gas-phase ion-pair formation e⁻ + InMe2(SMe) → InMe2⁺ + SMe⁻ + e⁻ | B2GP-PLYP-D3(BJ)//ωB97X-D3(BJ) (remark: not checked against measurements) | thermochemical threshold energy at 0 K: 7.19 eV
gas-phase dissociative ionization e⁻ + GeMe(OH) → Ge(OH) + CH3⁺ + 2 e⁻ | r2SCAN-D4//ωB97X-D3(BJ) (remark: not checked against measurements) | thermochemical threshold energy at 0 K: 12.75 eV
gas-phase negative ion formation via e⁻ + OsOF → OsF⁻ + O | ωB97M-V//ωB97X-D3(BJ) (remark: not checked against measurements) | thermochemical threshold energy at 0 K: 4.29 eV
gas-phase ion-pair formation e⁻ + ZnCl(OiPr) → ZnCl⁻ + OiPr⁺ (rearranged) + e⁻ | ωB97M-V//ωB97X-D3(BJ) (remark: not checked against measurements; unsure, as CCSD(T) disagrees) | thermochemical threshold energy at 0 K: 6.98 eV
the gas-phase dissociative electron attachment e⁻ + NiPr2 → (CH3)2CHNC(CH3)2 + H⁻, parent molecule: diisopropylaminyl radical | ωB97M-V//ωB97X-D3(BJ) (remark: not checked against measurements) | thermochemical threshold energy at 0 K: 0.43 eV
the gas-phase dissociative electron attachment e⁻ + SiCpH2 → SiCpH + H⁻ | B2GP-PLYP-D3(BJ)//ωB97X-D3(BJ) (remark: not checked against measurements) | thermochemical threshold energy at 0 K: 1.63 eV
the gas-phase dissociative ionization e⁻ + RhClBr → RhBr + Cl⁺ + 2 e⁻ | CCSD(T)//ωB97X-D3(BJ) (remark: not checked against measurements) | thermochemical threshold energy at 0 K: 15.98 eV
gas-phase dissociative electron attachment e⁻ + Si(tBu)Cl2 → SiCl2 + tBu⁻ | ωB97M-V//ωB97X-D3(BJ) (remark: not checked against measurements) | thermochemical threshold energy at 0 K: 1.69 eV
the gas-phase ion-pair formation e⁻ + AlBrI → AlI⁺ + Br⁻ + e⁻ | r2SCAN-D4//ωB97X-D3(BJ) (remark: not checked against measurements) | thermochemical threshold energy at 0 K: 7.94 eV
gas-phase negative ion formation via e⁻ + RuOF3 → RuOF2⁻ + F | ωB97M-V//ωB97X-D3(BJ) (remark: not checked against measurements) | thermochemical threshold energy at 0 K: 0.29 eV
the gas-phase dissociative ionization e⁻ + ZnH(SMe) → ZnH⁺ + SMe + 2 e⁻ | ωB97M-V//ωB97X-D3(BJ) (remark: not checked against measurements) | thermochemical threshold energy at 0 K: 11.17 eV
dissociative ionization of gas-phase IrO2F2 by electron impact to give IrOF2⁺ + O + 2e⁻ | B2GP-PLYP-D3(BJ)//ωB97X-D3(BJ) (remark: not checked against measurements; spin-contaminated) | thermochemical threshold energy at 0 K: 13.40 eV
the gas-phase dissociative electron attachment e⁻ + AlH2(nBu) → AlH2⁻ + nBu | r2SCAN-D4//ωB97X-D3(BJ) (remark: not checked against measurements) | thermochemical threshold energy at 0 K: 2.10 eV
the gas-phase dissociative electron attachment e⁻ + LuF3 → LuF2 + F⁻ | B2GP-PLYP-D3(BJ)//ωB97X-D3(BJ) (remark: not checked against measurements) | thermochemical threshold energy at 0 K: 3.06 eV
the gas-phase dissociative electron attachment e⁻ + CFClI → CFI⁻ + Cl | B2GP-PLYP-D3(BJ)//ωB97X-D3(BJ) (remark: not checked against measurements) | thermochemical threshold energy at 0 K: 1.12 eV
gas-phase dissociative electron attachment e⁻ + ScCl3(SMe2) → ScCl2(SMe2) + Cl⁻ | r2SCAN-D4//ωB97X-D3(BJ) (remark: not checked against measurements) | thermochemical threshold energy at 0 K: 1.83 eV
gas-phase dissociative ionization e⁻ + Si(OMe)3(StBu) → Si(OMe)2(StBu) + OCH3⁺ (rearranged) + 2 e⁻ | B2GP-PLYP-D3(BJ)//ωB97X-D3(BJ) (remark: not checked against measurements) | thermochemical threshold energy at 0 K: 12.33 eV
electron-impact ion-pair formation from gas-phase CClBr3 giving CClBr2⁺ and Br⁻ | r2SCAN-D4//ωB97X-D3(BJ) (remark: not checked against measurements) | thermochemical threshold energy at 0 K: 6.63 eV
the gas-phase ion-pair formation e⁻ + NbCl5(AsH3) → NbCl5⁻ + AsH3⁺ + e⁻ | PBE0-D3(BJ)//ωB97X-D3(BJ) (remark: not checked against measurements) | thermochemical threshold energy at 0 K: 7.01 eV
gas-phase dissociative ionization e⁻ + GeMe → Ge⁺ + CH3 + 2 e⁻ | r2SCAN-D4//ωB97X-D3(BJ) (remark: not checked against measurements) | thermochemical threshold energy at 0 K: 10.45 eV
gas-phase dissociative electron attachment e⁻ + Ga(vinyl) → Ga⁻ + C2H3 | r2SCAN-D4//ωB97X-D3(BJ) (remark: not checked against measurements; an atom's spin-orbit lowering may be too small) | thermochemical threshold energy at 0 K: 2.43 eV
the gas-phase dissociative ionization e⁻ + Ga(Me-amd) → Ga⁺ + Me-amd + 2 e⁻, Me-amd: N,N'-dimethylacetamidinato | B2GP-PLYP-D3(BJ)//ωB97X-D3(BJ) (remark: not checked against measurements) | thermochemical threshold energy at 0 K: 9.77 eV
the gas-phase dissociative electron attachment e⁻ + PS2 → PS⁻ + S | B2GP-PLYP-D3(BJ)//ωB97X-D3(BJ) (remark: not checked against measurements) | thermochemical threshold energy at 0 K: 1.64 eV
the gas-phase dissociative electron attachment e⁻ + RhCl3 → RhCl2 + Cl⁻ | r2SCAN-D4//ωB97X-D3(BJ) (remark: not checked against measurements; a ground state's spin is unsure) | thermochemical threshold energy at 0 K: -1.26 eV